MgRh6P4 (P-6m2) was studied in DFT-r2SCAN, where its width of the hyperbolic range of photon energy equals 0.00 eV, its chroma C* equals 3, its lightness L* equals 73, its redness a* equals 3, its yellowness b* equals -1 and its ratio of the second-greatest to the greatest of the three principal plasma energies equals 0.95. Within r2SCAN+rVV10, Sr2SnBi2 (No. 36) is found to have a magnetic moment of 0.00 μB per atom. SrSc2O4 (Cmcm) was studied in DFT-r2SCAN, where its electronic permittivity by r2SCAN equals 4.20. garnet-type Sr3La2Ge3O12 was studied in DFT-r2SCAN, where its bulk modulus equals 99 GPa. Co5Ga6 (No. 71) was studied in r2SCAN, with independent particles, where its film's extinction coefficient k at 193 nm equals 2.74, its film's refractive index n at 193 nm equals 2.26 and its thickness for an optical density of 3 at 193 nm equals 38 nm. a (0001)-oriented Y6C3Te2 surface (No. 166) was studied in DFT-r2SCAN, where its work function equals 3.54 eV. Within at 0 K, r2SCAN+rVV10, GaAs is found to have a largest clamped Pockels coefficient r of 2.50 pm/V, a clamped n³r in the best direction of 97.1 pm/V and a largest clamped n³r over the permittivity along the field of 7.27 pm/V. Sm2PdGa3 (No. 8) was studied in DFT-r2SCAN (remark: 4f moments left out), where its magnetic moment equals 0.00 μB per atom. Within DFT-r2SCAN, Y5AsS4 (No. 71) is found to have a density of 4.93 g/cm³, an energy above competing phases of 3 meV/atom, a cohesive energy of 5.71 eV/atom and a states at Fermi level of 0.42 per eV per atom. Within TASK, Sr2La2O5 (Cmce) is found to have a theoretical excess of the least direct gap over the band gap in TASK of 0.00 eV. Nb5W3 (No. 229) was studied in DFT-r2SCAN, where its formation energy equals -0.02 eV per atom. YSi2 (No. 65) was studied in DFT-r2SCAN, where its bulk modulus equals 87 GPa. pilsenite (Bi4Te3) was studied in vdW-DF3-opt2, where its density equals 8.36 g/cm³, its energy above competing phases equals -10 meV/atom and its states at Fermi level equals 0.02 per eV per atom. In experiments on it, the density is 8.45 g/cm³ (pilsenite). Within r2SCAN, from the optical spectrum, Nd2Zn6Ge3 (No. 189) is found to have a plasma energy of the free electrons of 1.86 eV. Fe7Ir (No. 229) was studied in DFT-r2SCAN, where its density equals 9.89 g/cm³, its energy above competing phases equals -5 meV/atom, its cohesive energy equals 5.07 eV/atom and its states at Fermi level equals 0.72 per eV per atom. Within DFT-r2SCAN, YbTe (Fm-3m) is found to have a bulk modulus of 42 GPa. As measured, it has a bulk modulus of 46 GPa. ScHf5Si4 (No. 83) was studied in DFT-r2SCAN, where its highest vibration at Γ, without the longitudinal shift equals 408 cm⁻¹, its lowest optical vibration equals 109 cm⁻¹ and its frequency of Sc in step with its own copies equals 230 cm⁻¹. Within DFT-r2SCAN, Co7Ni2 (No. 63) is found to have a formation energy of 0.00 eV per atom. BiGaSe3 (P21/m) was studied in strained cells' stresses (r2SCAN+rVV10), where its longitudinal modulus, as AMSET was given it equals 36 GPa. SrZn2N2 (No. 164) was studied in DFT-r2SCAN, where its lattice thermal conductivity along a at 300 K by the Boltzmann equation in r2SCAN equals 8.43 W/(m K), its lattice thermal conductivity along b at 300 K by the Boltzmann equation in r2SCAN equals 8.43 W/(m K), its lattice thermal conductivity along c at 300 K by the Boltzmann equation in r2SCAN equals 8.93 W/(m K), its free path beyond which half of the heat is carried at 300 K by the Boltzmann equation in r2SCAN equals 31.0 nm, its mean lattice thermal conductivity with one isotope of each element at 300 K by the Boltzmann equation in r2SCAN equals 8.80 W/(m K) and its share of the heat-carrying phonons' scattering that is by four-phonon collisions at 300 K by the Boltzmann equation in r2SCAN equals 7.3 %. ScPb (P4/mmm) was studied in DFT-r2SCAN (remark: the magnetic order is undecided), where its largest atomic moment equals 0.53 μB, its magnetisation equals 0.17 T, its size of the spin polarisation at Fermi level equals 19 % and its lead of parallel spins over the best other order equals 0.0 meV per magnetic atom. ZnC3O3N5H5 (No. 9) was studied in r2SCAN+rVV10, where its magnetic moment equals 0.00 μB per atom. Within DFT-r2SCAN, NaSc2S3 (No. 164) is found to have a volume of 19.2 Å³ per atom. a (111)-oriented pyrochlore Lu2V2O7 surface was studied in DFT-r2SCAN, where its surface energy equals 0.97 J/m².